{"compound": "W at the Σ19 (116)[1-10] symmetric tilt grain boundary in bcc Mo", "system": "substituting on the most open Mo site, one solute atom per 0.61 nm²", "method": "DFT (r2SCAN)", "remark": "this method missed its lab check", "impurity segregation energy with respect to the substitutional position in bulk Mo (negative = attractive) [eV]": 0.23}
{"compound": "Ge-segregated Mo(001)/TiN(001) coincidence interface", "system": "solute replacing Mo, d = 1.8 Å from the interface plane, solute density 1/0.79 nm⁻², coincidence cell 8:9, twist 45°, ε(TiN) = -0.7%, -0.7%", "method": "DFT (r2SCAN)", "remark": "not checked against measurements; an idealized interface, with no sites tried inside the TiN", "impurity segregation energy with respect to the substitutional position in bulk Mo (negative = attractive) [eV]": -1.87}
{"compound": "Ru segregant at the Al-terminated Mo(110)/α-Al2O3(0001) coincidence interface", "system": "solute at the most stable interstitial site, one per 0.77 nm², 11:4 coincidence cell, 7.1° rotation, Al2O3 strained by 2.4% and -3.9%", "method": "DFT (r2SCAN)", "remark": "not checked against measurements; an idealized interface, with no sites tried inside the Al2O3; the cell's two interfaces act on each other across the thin layer", "impurity segregation energy with respect to the substitutional position in bulk Mo (negative = attractive) [eV]": -0.69}